Computed values

Task: estimate the r2SCAN+rVV10 result for stannic selenide [#164].
Answer: calculated Eg^SOC 0.87 eV
Measurements on SnSe2 (P-3m1) find a band gap of 0.97 eV (trigonal, indirect).

Q: What does r2SCAN+rVV10 give for Pt2Ge(10-10) deposited on SrZrN2(10-14)?
A: The shortest interatomic distance across the interface is 2.09 Å and the interface dipole is 2.65 eV.